Calculated properties

At the HSE03 level, the Ga2AlAs3(100) surface [#5] (18.0 Å thick layer) shows an electron affinity of 3.99 eV. According to r²SCAN, a 2D form of tungsten(IV) telluride [#187] (3 monolayers) has an electron affinity of 3.66 eV. According to GGA-PBEsol, the (110) surface of Cu2CdSiS2Te2 [Fmm2] (14.4 Å film) has an electron affinity of 4.26 eV. According to HSE12+SOC, the YBiV2O8(100) surface [#119] (3.6 Å thick layer) has an electron affinity of 3.49 eV. At the HSE06 level, the FeBi2F8(100) surface [#12] (9.3 Å thick layer) shows an electron affinity of 2.56 eV. At the HISS level, the (001) surface of RbBS3 [P21/c] (5.6 Å film) shows an electron affinity of 1.89 eV. According to HSE06, the CdHg4Se2Te3(11-20) surface [#160] (6.8 Å thick layer) has an electron affinity of 4.10 eV. According to LDA, the InAl2PSb2(11-20) surface [#156] (10.7 Å thick layer) has an electron affinity of 4.39 eV. At the r²SCAN level, the TiSi3C4(010) surface [#8] (6.3 Å thick layer) shows an electron affinity of 3.57 eV. At the HSE06 level, the potassium chromite(11-20) surface [#194] (4.6 Å thick layer) (remark: not the ground state) shows an electron affinity of 1.17 eV. At the GGA-PBEsol level, the barium zinc oxysulfide(100) surface [#29] (15.6 Å thick layer) shows an electron affinity of 2.46 eV. According to r²SCAN+D3(BJ)-ATM, a neutral sulfur vacancy (V_S) in a sheet of ordered GaTe0.5S0.5 (supercell of 32 atoms) has an electron affinity of 4.57 eV.